{"compound": "H at an interstitial site in amorphous In-Mg oxide (In:Mg = 5:1 at. ratio)", "system": "145-atom model no. 1, EF = E_CBM, chemical potential from ½H2", "method": "DD-PBE0", "remark": "a learned potential made the glass; not checked against measurements", "formation energy of the most favorable site in the +1 charge state [eV]": -1.12, "E_form at the most stable site (q = -1, hydride only for q = -1) [eV]": 0.67, "most-stable-site formation energy (charge -1, OH plus two adjacent trapped electrons) [eV]": 0.21}
{"compound": "Al2O3/In0.5Ga0.5As(110) interface", "system": "Ga dangling bond (backed by three As) with Si in place of the Ga (charge +2; 1.4 Å into the In0.5Ga0.5As from the interface; nearest its centre are Si at 0.0 Å, As at 2.3 Å and As at 2.3 Å) in a stack", "method": "PBEsol on HSE06 geometries", "remark": "atoms' shifts narrowly missed their lab check; one small model of the interface; the alloy is an ordered stand-in", "initial-state As 3d core-electron binding energy shift (ΔCEBE) induced by the defect on one atom lying 2.3 Å from its centre, the 3rd of 3 classes at that radius from highest to lowest value [eV]": 0.91, "defect-induced initial-state As 3d binding-energy shift for one atom 2.3 Å from the defect center (2nd highest value among 3 site types at that distance) [eV]": 1.01, "defect-induced As 3d XPS binding energy shift in the initial-state approximation for the one atom of the highest-valued of 3 types located 2.3 Å from the center of the defect [eV]": 1.08, "defect-induced In 3d BE shift without final-state effects (mean of 2 atoms 3.6 Å from the defect center) [eV]": 0.56, "defect-induced Ga 2p BE shift in the initial-state approximation (one atom, 3.7 Å from the defect center) [eV]": 0.56, "defect-induced Ga 2p BE shift without final-state effects (mean of 2 atoms 4.1 Å from the defect center) [eV]": 0.62}
{"compound": "the reaction SiH3CH3* → SiH2CH3* + H* on Si-terminated NiSi2(111) precovered with 9.5 Cl per nm²", "system": "1.15 nm² cell", "method": "rev-vdW-DF2", "remark": "not checked against measurements; the surface itself rearranges; the layer rearranges into a higher form than its reference, and a lower one may exist", "ΔE_rxn (species adsorbed separately) [eV]": 0.64}
{"compound": "amorphous InGaZnO4 (cooled at 270 K/ps)", "system": "H atom (neighbours Zn at 1.68 Å (which has 3 O), In at 2.10 Å (5 O); nearest O at 2.57 and 2.72 Å; H at 1.61 Å) at two interstitial H from a split H2 (charge 0; as one H on metal and a hydroxyl; the metals nearest to either H are Zn at 1.7 Å, In at 2.1 Å, Zn at 2.5 Å, Zn at 2.5 Å and In at 2.7 Å)", "method": "HSE06 on r2SCAN geometries", "remark": "such values missed their lab check, which had only other elements; a learned potential made the glass", "²H quadrupole coupling constant C_Q [MHz]": 0.051, "EFG asymmetry parameter η": 0.40}
{"compound": "AlN", "system": "Co-for-Al substitution, charge 0, spin 2, about Cs symmetry, nucleus: Al with 4 N at 1.88 to 1.90 Å, 3.13 Å from the atom with the most spin, mean of 2 alike", "method": "HSE06", "remark": "the isotropic part lacks core polarization", "principal ²⁷Al hyperfine coupling of smallest magnitude [MHz]": 0.26, "aluminum-27 A-tensor principal value ranked second by magnitude [MHz]": 0.62, "aluminum-27 A-tensor principal value with the largest magnitude [MHz]": 2.30}
{"compound": "monoclinic ZrO2", "space_group": "P21/c", "system": "N on O's site next to Y on Zr's site, charge -1, spin 1/2, on the O site with 4 Zr at a mean 2.21 Å, about C1 symmetry, nucleus: N with 3 Zr at 2.17 to 2.25 Å and 1 Y at 2.46 Å, part of the defect and with the most spin", "method": "r2SCAN on HSE06 geometries", "remark": "this charge is never the stable one", "¹⁴N quadrupole coupling constant e²qQ/h [MHz]": 5.87, "Voronoi spin population of the atom [electrons]": 0.798}
{"compound": "the aqueous cleavage of the Si-O bond of Si(OH)3-OTi(OH)3 (a cluster model of a silicate of Ti) by HF", "system": "3 further explicit waters, etchant at 1 mol/L, associative path", "method": "LC-ωPBE-D3(BJ)/SMD//B3LYP-D4", "remark": "this method missed its lab check; includes the metal's uptake of water; the metal may hold too few waters; forms with a further bridge, which can be much lower, were left out", "ΔG(separated reactants → reactant complex) at 25 °C [kJ mol⁻¹]": -3.5, "Gibbs energy of activation Δ‡G for TS1 measured from the isolated reactants (formation of the Si-F bond, 25 °C) [kJ mol⁻¹]": 36.7, "Gibbs free energy of the intermediate (adduct) relative to the separated reactants at 25 °C [kJ mol⁻¹]": 6.9, "ΔG(isolated reactants → transition state 2) for cleavage of the Si–O bond at 25 °C [kJ mol⁻¹]": 33.7}
{"compound": "vitreous GeSe", "system": "reaction Ge-Se + H2 → Ge-H + H-Se of one molecule with one Ge-Se bond, one bond picked for low TS energy, r = 2.48 Å, attacked Ge coordination: 2 Se + 2 Ge, leaving Se coordination: 2 Ge, angle at leaving atom: 86°", "method": "rev-vdW-DF2 on r2SCAN+rVV10 geometries", "remark": "the same calculation in r2SCAN+rVV10 missed its lab check on reaction energies; a learned potential made the glass; other bonds change too", "ΔE_rxn (vs. free molecule + empty glass, negative = favourable) [eV]": 0.52}